Computed values

According to r²SCAN, Ba2AgO4 (I4/mmm) has a minimum silver–oxygen bond distance d$_{min}$ of 2.05 Å and a minimum barium–oxygen bond distance d$_{min}$ of 2.63 Å.
According to r²SCAN, Pd3Cu (Imm2) has a minimum palladium–copper bond distance d$_{min}$ of 2.68 Å.
According to r²SCAN, Mg$_{2}$CuAgBi$_{2}$ (Pm) has a Fermi-level DOS projected onto Cu 3d orbitals (per eV per Cu atom) of 0.060, a Fermi-level DOS projected onto Ag 4d orbitals (per eV per Ag atom) of 0.034, a Fermi-level DOS projected onto Bi 6s orbitals (per eV per Bi atom) of 0.013 and a Fermi-level DOS projected onto Bi 6p orbitals (per eV per Bi atom) of 0.22.
At the r2SCAN+rVV10 level, Ba$_{5}$Sb$_{3}$H (I4/mcm) shows a mean Bader atomic volume of barium of 31.2 Å^3, a mean Bader atomic volume of antimony of 56.4 Å^3 and a mean Bader atomic volume of hydrogen of 14.2 Å^3.
At the r2SCAN+rVV10 level, Rb$_{3}$BrCl$_{2}$ (Immm) shows a V/N of 37 Å³ per atom.
At the r2SCAN+rVV10 level, K$_{3}$Sm$_{2}$HoTe$_{6}$ (C2/m) shows a b-axis hole mass m$_{h}$,b of 0.38 m0, an effective hole mass parallel to a of 0.38 m0 and an effective mass of holes along c* of 2.1 m0.
At the r2SCAN+U shifted to the HSE06 gap level, Li$_{4}$BiMnO$_{6}$ (C2) shows a calculated absorption onset relative to the band gap of 0.35 eV, an absorption threshold for vertical transitions at α = 10 μm⁻¹ of 4.24 eV, an α at 589 nm (direct transitions only) of 0.00 per μm and a limiting efficiency of a 0.5-micrometre-thick solar cell based on the direct absorption spectrum of 7.3 %.
At the r2SCAN+rVV10 level, C5H9O4PS (Pna21) shows a valence-band separation E$_{v1}$ − E$_{v2}$ of 0.00 eV.
According to r²SCAN, Sc$_{5}$Mg$_{2}$Pd$_{2}$In (P4/mbm) has a small-sphere absorption in water over the 400–700 nm range of 23 μm²/μm³ and a small-sphere absorption in water over the 700–1350 nm range of 7.1 μm²/μm³.
According to r2SCAN+rVV10, Li$_{6}$CaI$_{8}$ (Fm-3m) has a calculated energy band gap of 4.7 eV.
According to r²SCAN, Er$_{2}$Ni$_{2}$In (P4/mbm) has a width of the photon-energy range with hyperbolic dispersion of 0.00 eV and an average interband ε₂ between 800 and 2500 nm of 43.
At the r2SCAN+rVV10 level, Ba$_{6}$PN$_{2}$F$_{3}$ (C2/m) shows a V$_{zz}$(P) of 1.83 ×10²¹ V/m², a P quadrupolar asymmetry parameter η$_{Q}$ of 0.02, a V$_{zz}$(N) of -0.37 ×10²¹ V/m², a N quadrupolar asymmetry parameter η$_{Q}$ of 0.44, a magnitude of C$_{Q}$(N) of 0.182 MHz and a N NQR frequency ν$_{NQR}$ (highest line) of 0.157 MHz.